Simulation summary

Ge3 Mg2 O8 Sn3 (Pm, monoclinic) | WC (remark: doubtful: the cell and its end members may not have kept one structure) | mixing enthalpy with respect to P21/m MgSn₃O₄ and P21/m MgGe₃O₄ 5.157 meV atom⁻¹
ordered GaP₀.₅Sb₀.₅ (P4̄m2, tetragonal) | PBEsol | lattice parameter a 4.088 Å | lattice parameter c 23.04 Å
rock-salt cadmium monoxide (110) surface, 15.2 Å film | PBEsol (remark: doubtful: it includes the strain energy of another functional's geometry) | E_surf 1.35 J/m^2; vs experiment: CdO (Fm-3m): mean surface energy = 0.5 J/m² (rough surface enthalpy from heat of dissolution of powder, heat of solution calorimetry)
α-sodium aluminum dioxide (112̄0) surface, 7.2 Å film | optB86b-vdW (remark: doubtful: it includes the strain energy of another functional's geometry) | E_surf 1.74 J/m^2
Ge1 Sb2 Se4 (R3m, rhombohedral) | MACE-MPA-0 (machine-learned potential) (remark: doubtful: it includes the strain energy of another functional's geometry) | E_form -0.23 eV/atom
Ir2 La1 Si2 (100) surface (I4/mmm, tetragonal), 4.1 Å film | PET-OMat-S (machine-learned potential) | E_surf 1.65 J/m^2
C15 NbCr2 (Fd-3m), neutral Nb-on-Cr antisite, 24-atom cell, Cr-rich | TPSS (remark: doubtful: it includes the strain energy of another functional's geometry) | formation energy E_f 0.89 eV
Ca1 Cl1 F1 (112̄0) surface (P6₃/mmc, hexagonal), 5.9 Å film | PBE+D3(BJ) (remark: doubtful: it includes the strain energy of another functional's geometry) | E_surf 0.80 J/m^2
Co1 Ni1 Ru2 (Pmmm, orthorhombic) | PBEsol | lowest Γ-point phonon frequency excluding acoustic modes (imaginary reported as negative) 133.9 cm⁻¹
monoclinic zirconium(IV) oxide (010) surface, 5.2 Å film | PET-OMat-S (machine-learned potential) | E_surf 2.15 J/m^2; vs experiment: ZrO2 (monoclinic, P21/c): mean surface energy = 2.9 J/m² (surface enthalpy, hydrated surface, averaged over facets, calorimetry on nanoparticles)
ordered Sn₀.₂Si₀.₈C (P3m1, trigonal), neutral antisite silicon on the carbon sublattice (SiC) (site 4 of 5), 40-atom cell | PBEsol | calculated widest DOS gap near the Fermi level EF 0.268 eV | calculated highest occupied to lowest unoccupied eigenvalue gap 0.268 eV
cadmium monosulfide, thin (112̄0)-oriented layer, about 8 Å thick, with Se for the outermost S | HSE03 | electron affinity χ 3.96 eV
WC-type tantalum(IV) carbide (112̄0) surface (P6̄m2, hexagonal), 10.6 Å film | r2SCAN+SOC | density of states within about 0.2 eV of the Fermi energy 0.522 states/eV per atom
beta-TaNO (010) surface, 5.0 Å film | BLYP (remark: doubtful: it includes the strain energy of another functional's geometry) | E_surf 2.78 J/m^2
Mo3 S1 Te7 W1 (Pm, monoclinic), chlorine on the sulfur site (ClS), 1 in 4 | r2SCAN (remark: doubtful: it includes the strain energy of another functional's geometry) | ΔE_sub 0.32 eV
ordered Hf₀.₅Zr₀.₅Se₂ (C2/m, monoclinic), two-dimensional crystal, 2 layers | r2SCAN+D3(BJ) | hole conductivity effective mass (directional harmonic mean) 0.200 m₀